DFT results

We ran PBEsol + Landauer transport on Mn substituting for Al at the Σ9 (221)[1-10] symmetric tilt grain boundary in CsCl-type RuAl (1.25 solute atoms per nm²) (remark: the same calculation in r2SCAN missed its lab check on pure metals' clean boundaries; the solute hardly binds there; the solute's site lies off the boundary plane; what a magnetic solute adds depends strongly on the functional; may not be converged) and found that its excess specific resistance relative to the clean boundary is 0.1 fΩ m², its resistance-area product is 0.919 fΩ m², its average reflection probability R is 55.9 % and its Landauer G/A is 0.6078 ×10¹⁵ S/m².
We ran RPBE on r2SCAN geometries on In migration by the vacancy mechanism in PtAl2 [Fm-3m] (on Al's site, paired with a vacancy of Al, rich limits set by the pure elements or spontaneous vacancies, ignoring other compounds) (remark: the same calculation in r2SCAN missed its lab check; diffusion in real samples may be far faster) and found that its Ea for diffusion, equilibrium cv, Pt-rich is 1.49 eV and its Ea for diffusion, equilibrium cv, Al-rich is 2.81 eV.
We ran PBEsol ΔSCF on r2SCAN+rVV10 geometries on an O atom (bonded to H and C; donating an H bond to N) of intact adsorbed HCOOH on clean (10-10) surface of GaN (surface coverage 1.01 nm⁻²) (remark: its lab check passed, but had no case like this; at best metastable, as a reacted form is lower) and found that its O 1s binding energy (referenced to the vacuum level of the adsorbate-free surface, calibrated to one measured line) is 536.92 eV.
When an N atom (in C6H19AlN3; bonded to 2 C and Al, and to Hf of the surface) of reacted Al(NMe2)3 (turned into C6H19AlN3 (with H from the slab, on Hf and O)) on non-crystalline HfO2 carrying 6.7 OH per nm² of surface (surface coverage 0.84 nm⁻²) is calculated with r2SCAN on r2SCAN+rVV10 geometries (remark: one small patch, and a learned potential made the glass; other products may be lower), the ground-state QTAIM charge of N is -1.43 e, the N Bader charge (core-hole state, incl. hole charge) is -1.27 e and the ΔN_Bader of the adsorbate (core-hole state minus ground state, overestimates charge transfer) is 0.15.
When Pt on W's site in WO3 [P21/c] is calculated with r2SCAN (remark: the spin is unsure), the no. of unpaired e⁻ (charge +4) is 4, the no. of unpaired e⁻ (charge +1) is 3, the no. of unpaired e⁻ (charge 0) is 2, the no. of unpaired e⁻ (charge -1) is 1 and the no. of unpaired e⁻ (charge -2) is 0.0.
We ran r2SCAN on a S atom occupying a N lattice site next to a C atom occupying a N lattice site in Al1 N1 (charge 0, Cs symmetry, atom: the defect's C, with 4 Al as neighbours) and found that its Einstein frequency along the stiffest axis (all other atoms fixed) is 784 cm⁻¹, its ν̃_E (intermediate-stiffness axis, all other atoms fixed) is 779 cm⁻¹ and its lowest vibrational wavenumber from the single-atom partial Hessian (all other atoms frozen) is 719 cm⁻¹.
We ran DD-PBE0 on HSE06 geometries on a Zr atom occupying a Si lattice site next to a Zr atom occupying a Si lattice site in quartz (SiO2) [P3221, no. 154] (charge -1, spin 1/2, about C1 symmetry, nucleus: O with 2 Zr at 1.93 to 1.98 Å, 1.98 Å from the atom with the most spin) (remark: a lower, rearranged state exists) and found that its ¹⁷O isotropic hyperfine coupling constant is -0.89 MHz, its A_dip(¹⁷O) (A∥ = A_iso + 2A_dip) is -10.4 MHz and its integrated spin magnetization in the atom's Voronoi volume is 0.080 electrons.
We ran HISS on H_i near the a-HfO2/1L-WSe2 interface (5.3 Å from interface 1 in a-HfO2, bonded to 1 O for q = +1 and to 3 Hf for q = -1) (remark: one site in one model; one charge is only metastable; its depth differs with its charge; the same calculation in HSE06 missed its lab check) and found that its (+1/0) charge transition level above the VBM of monolayer WSe2 is 3.42 eV.